Computed values

With r2SCAN+rVV10, we obtain for the band of the symmetric Ru-C stretch of CH bonded to two C and Ru (one mode per cell) at the reacting site after the step O-H* + Ru(EtCp)2 → O-Ru(EtCp)* + EtCpH on hydroxylated α-Al2O3(0001), with 15.3 bridging OH per nm² (1.4 nm² cell) (remark: such values missed their lab check in r2SCAN+rVV10; the product may have lower forms; less sure, as it couples to atoms that were held) a harmonic wavenumber of 435 cm-1 and a harmonic wavenumber with D in place of H of 413 cm-1.

Calculations on the reaction O-Ti(OEt)3* + H2O → O-Ti(OH)(OEt)2* + EtOH (co-reactant's ligand exchange; following O-H* + Ti(OEt)4 → O-Ti(OEt)3* + EtOH; the grafted Ti is bonded to one O of the surface) on hydroxylated α-cristobalite SiO₂(101) (single silanols, 4.9 OH/nm²) (1.63 nm² cell) with rev-vdW-DF2//r2SCAN+rVV10 (remark: not checked against measurements) yield an adsorption energy before reaction (negative if bound) of -0.67 eV, a reaction energy (from the separated reactants to the separated products) of 0.31 eV, a reaction energy (from the separated reactants to the separated products, at the best site found) of 0.20 eV, a reaction energy (from the separated reactants to the adsorbed products, before desorption) of -0.57 eV and a desorption energy of the gaseous product of 0.88 eV.

With HSE06-D3(BJ)//r2SCAN+rVV10 with a ωB97M-V cluster correction, we obtain for the reaction GaCH3(g) + H* → GaH(CH3)* (insertion in a surface bond) at a surface Ge atom next to Ge on (2×1) phase of H-capped Si(001) (2.36 nm² cell) (remark: not checked against measurements) an adsorption energy before reaction (negative if bound) of -0.50 eV and a reaction energy (from the separated reactants to the product) of -1.34 eV.

With transition-state theory on RPBE//r2SCAN+rVV10, we obtain for the reaction H2 → H* + H* (dissociative adsorption) on bare Au(111) (1.16 nm² cell) (remark: r2SCAN+rVV10 missed its lab check on barriers) a log10 of the rate of crossing the barrier in s⁻¹ (from the gas at 1 Torr, per free site, 100 °C) of -11.3, a log10 of the rate of crossing the barrier in s⁻¹ (from the gas at 1 Torr, per free site, 200 °C) of -8.0, a log10 of the rate of crossing the barrier in s⁻¹ (from the gas at 1 Torr, per free site, 300 °C) of -5.8 and a log10 of the rate of crossing the barrier in s⁻¹ (from the gas at 1 Torr, per free site, 400 °C) of -4.3.

With r2SCAN, we obtain for C on O's site with added H near the interface of amorphous SiO2 on amorphous InGaZnO4 (2.2 Å into the amorphous InGaZnO4 from interface 2) (remark: one site in one model; includes a wider rearrangement of the stack; an unsure charge correction; the passivant doesn't stay bonded at the defect; not checked against measurements) a binding energy (positive if bound) relative to a free H atom (charge +4 before and after) of 1.93 eV, a binding energy (positive if bound) relative to a free H atom (Fermi level at the VBM of amorphous InGaZnO4) of 4.16 eV, a binding energy (positive if bound) relative to a free H atom (Fermi level at mid-gap of amorphous InGaZnO4) of 3.41 eV and a binding energy (positive if bound) relative to a free H atom (Fermi level at the CBM of amorphous InGaZnO4) of 2.65 eV.

Calculations on the C–Ge complex (C_{Si}–Ge_{Si}) in β-silicon nitride (P6₃/m, no. 176) (net spin 0 μB at charge 0 and 1 μB at charge -1, in a metastable form at charge 0) with DD-r2SCAN (remark: such values missed their lab check) yield a vertical photoionization energy (electron release from charge -1) of 4.00 eV and a vertical emission energy if radiative (hole capture at charge -1) of 2.95 eV.

With r2SCAN + T-matrix and Boltzmann transport, we obtain for Cu at an interstitial site (Cuᵢ) in periclase (magnesium oxide) (charge +2, 1 unpaired electron, no free-carrier scattering, 1e20 defects/cm³) (remark: this method missed its lab check on dopants that give free carriers; the defect's scattering is probably a little low; leaves out scattering by the defect's spin or reorientation) a mean phonon-defect scattering rate from the force-constant change alone (2 THz) of 200 ns⁻¹, a mean phonon-defect scattering rate from the force-constant change alone (3 THz) of 620 ns⁻¹, a mean phonon-defect scattering rate from the force-constant change alone (4 THz) of 310 ns⁻¹, a mean phonon-defect scattering rate from the force-constant change alone (6 THz) of 260 ns⁻¹, a mean phonon-defect scattering rate from the force-constant change alone (8 THz) of 220 ns⁻¹ and a mean phonon-defect scattering rate from the force-constant change alone (12 THz) of 290 ns⁻¹.

Calculations on the reaction Si-OH + HBr → Si-Br + H2O of one molecule with one Si-OH bond in amorphous SiO₂ with one OH group per six Si atoms (Si₃₆O₇₅H₆ model) (at one 1.61 Å bond picked as typical, with the attacked Si bonded to 4 O, and the leaving O to 1 H and 1 Si at an angle of 120° to the bond) with transition-state theory on r2SCAN+rVV10 (remark: not checked against measurements; the glass is a bond-switching model; rough, as the saddle's unstable mode wasn't resolved; leaves out any barrier to the bond's final parting; no tunnelling or back reaction) yield a log10 of the prefactor in s⁻¹ (including the zero-point term, 900 °C) of 11.9.

Calculations on an F atom (bonded to C; one of 7 alike) of intact adsorbed octafluorocyclobutane on pristine C54 TiSi₂(001) (coverage 0.64 per nm²) with r2SCAN on r2SCAN+rVV10 geometries (remark: the thin slab distorts; the surface is metastable, as it has a lower form; at best metastable, as a reacted form is lower) yield a Bader charge of F (ground state) of -0.65 e and a range of the initial-state F 1s shifts over the like atoms (highest less lowest) of 0.29 eV.

With RPBE//rev-vdW-DF2, we obtain for the elementary step RuCl₄* → RuCl₃* + Cl* on RuAl(100) (Al termination) with CH₃ pre-adsorbed at 6.5 per nm² (1.07 nm² cell) (remark: the layer rearranges into a higher form than its reference, and a lower one may exist) an activation barrier from the adsorbed reactant of 0.21 eV, an energy of the transition state relative to the gas-phase reactant of 0.28 eV and an energy of the transition state less that on the clean surface, both relative to the gas of 5.30 eV.

Calculations on the reaction O-H* + Zr(OtBu)4 → O-Zr(OtBu)3* + tBuOH (first ligand exchange) on hydroxylated monoclinic ZrO₂(1̄11), with 4.5 bridging OH per nm² (1.33 nm² cell) with r2SCAN+rVV10 yield a highest occupied level of the slab (before the step, relative to vacuum) of -6.53 eV, a lowest unoccupied level of the slab (before the step, relative to vacuum) of -2.10 eV and a change in the cell's outward dipole (at the transition state, from the surface before the step) of 0.61 e Å.

With rev-vdW-DF2 on r2SCAN+rVV10 geometries, we obtain for one Re adatom on defective free-standing monolayer 1T-PtSe₂ (one Pt vacancy) (remark: the same calculation in r2SCAN+rVV10 missed its lab check; the top is a crossing of two electronic states) an energy relative to the free atom (at the transition state for passing through) of -3.56 eV.

With optB86b-vdW on r2SCAN geometries, we obtain for Re substituting for Al (Re_{Al}) in tetragonal titanium trialuminide (I4/mmm, no. 139) (the lowest of the inequivalent sites, rich limits set by the pure elements or spontaneous vacancies, ignoring other compounds) (remark: not checked against measurements) a solution energy (Ti-rich, Re from bulk Re) of 0.43 eV and a solution energy (Al-rich, Re from bulk Re) of 0.97 eV.

Calculations on the recoil ejection of Cl from the surface of initially clean Cu(110) with 11.2 Cl atoms added per nm² (kick along the outward normal to the Cl atom, which has 2 Cl-Cu bonds to the surface and is outermost, 0.72 nm² cell at 0 K, one trajectory after a recoil of 4.817 eV) with r2SCAN molecular dynamics yield a kinetic energy of the Cl along the normal (at 103.72 fs) of 1.03 eV.

Calculations on an O atom (of a hydroxyl; neighbours Ga at 1.94 Å (which has 5 O), In at 2.36 Å (6 O); H at 0.968 Å; 0.97 Å from the defect) at interstitial H (charge -1; as a hydroxyl; nearest metals Ga at 2.4 Å, Ga at 2.7 Å, In at 2.8 Å, In at 3.0 Å and Ga at 3.1 Å) in amorphous InGaZnO_x (In/Ga/Zn molar ratio 1/4/1) with r2SCAN (remark: such values missed their lab check; a learned potential made the glass; metals trap two of the electrons, and in HSE06 such forms are almost never as stable as charge +1; the sign means little, as η is near 1) yield a quadrupole coupling C_Q of ¹⁷O of 7.31 MHz and a field-gradient asymmetry η of 0.85.

Calculations on O at an interstitial site (Oᵢ) in hexagonal vanadium disilicide (P6₂22, no. 180) (another low site, O next to 2 Si and 1 V, 1.39 Å from the nearest ideal Si site) with PBEsol on rescaled r2SCAN geometries (remark: not checked against measurements) yield a relative energy (above r2SCAN's most stable site, which has O next to 2 Si and 2 V; without zero-point energy) of 0.14 eV.